First-principles data

- gas-phase dissociation SiMe3(tBu) → SiMe2(tBu) + CH3: CCSD(T)//ωB97X-D3(BJ) (remark: not checked against measurements) bond dissociation energy at 0 K 3.93 eV
- reaction Ti(CH3)Cl3* → Ti(CH2)Cl3* + H* on Al-terminated γ-TiAl(110) precovered with 8.8 Cl per nm², supercell area of 1.37 nm²: r²SCAN+rVV10//rev-vdW-DF2 (remark: the same calculation in rev-vdW-DF2 missed its lab check on clean surfaces' barriers; the surface itself rearranges; the layer rearranges into a lower form than its reference; an adsorbed state may be short-lived; the layer has a lower arrangement that the search missed; counts from the reactant's rearranged layer; the search may have missed a lower arrangement of the layer; may include a further rebuilding of the surface; the layer is metastable; the slab's lower magnetic state isn't used) activation barrier from the adsorbed reactant 1.30 eV
- cubic indium oxide, tin-on-indium substitution next to an oxygen monovacancy (Sn_In–V_O), at the In site with 6 O neighbors (average distance 2.19 Å), spin moment 0 μB in the +3 charge state and 1 μB in the +2 charge state: HISS (remark: one charge is never the lowest (negative U); the pair isn't bound at some charges; from an extrapolated curve; such values missed their lab check) relaxation energy (charge +2, from the geometry of charge +3) 0.58 eV, Huang Rhys factor (charge +2, from the geometry of charge +3) 19
- alpha-alumina (#167), hafnium-on-aluminum substitution next to a hafnium-on-aluminum substitution (Hf_Al–Hf_Al), charge +1, spin 1/2, about D3 symmetry, nucleus: O with 3 Al at 1.85 to 2.00 Å and 1 Hf at 2.01 Å, 2.01 Å from the atom with the most spin, mean of 6 alike: r²SCAN on HSE06 geometries (remark: in a test radical the isotropic part was over 25% off the all-electron value) isotropic ¹⁷O hyperfine coupling a -2.25 MHz, axial ¹⁷O hyperfine coupling b (A∥ = a + 2b) -1.95 MHz